Task: estimate the DFT-r2SCAN result for an O vacancy with 2 Y substituting for 2 adjacent Hf near the monoclinic HfO2(001)/amorphous SiO2 interface (0.7 Å into the monoclinic HfO2 from interface 1) (remark: one site in one model; not checked against measurements).
Answer: passivation reaction energy (negative if exothermic) exchanging atoms with hcp Y and hcp Hf (Fermi level at mid-gap of monoclinic HfO2) -1.26 eV